Calculated properties

We ran HISS on In3Ru (space group P4_2/mnm, no. 136) (+2.4% uniaxial strain along [110]) and found that its volume is 22.2 Å³/atom.
We ran PBEsol+SOC on FrLuSe2 (space group R-3m, no. 166) and found that its calculated smallest direct gap is 1.651 eV.
We ran PBEsol on ordered Mg0.5Cd0.25Zn0.25Te (space group R3m, no. 160) and found that its volume is 25.3 Å³/atom.
When Sc3Cu4Si2 (space group P-62m) is calculated with HSE06, the formation energy is -0.56 eV/atom.
When CMgN2 (space group P6_3/mmc, no. 194) is calculated with AFQMC, the cohesive energy is 5.400 eV/atom.
We ran PBEsol on Nb5Ti2 (space group R-3m, no. 166) and found that its lowest optical phonon at the zone centre (negative if imaginary) is 66.44 cm⁻¹.
When ordered Sc0.5Ga0.5N (space group P2/m, no. 10) (-2.4% biaxial strain in the (100) plane) is calculated with r2SCAN, the energy relative to the unstrained cell is 18.44 meV/atom and the mean in-plane stress, positive in tension is -12.32 GPa.
We ran rVV10 on O8Se3Te (space group Ama2, no. 40) (remark: without LO-TO splitting) and found that its highest zone-center phonon is 834 cm-1.
We ran PBEsol on TaNbW4Mo2 (space group P-4m2) and found that its elastic constant C33 is 489.4 GPa, its elastic constant C44 is 106.9 GPa, its Poisson's ratio (Hill average) is 0.306, its longitudinal speed of sound in a polycrystal is 5.352 km/s, its transverse speed of sound in a polycrystal is 2.829 km/s and its elastic Debye temperature is 373.8 K.
When Mo4Rh (space group R-3m, no. 166) is calculated with PBEsol (remark: doubtful), the Drude plasma energy (along c) is 5.910 eV.
We ran PBEsol on AlAuCaSr (space group Amm2, no. 38) (on the lattice of SrCaAuZn) and found that its electron-phonon coupling constant λ is 0.498 and its electrons' mean free path at 300 K is 4.656 nm.
We ran r2SCAN on Al6TaTi4W (space group C2/m, no. 12) (remark: without LO-TO splitting) and found that its highest zone-center phonon is 345 cm-1.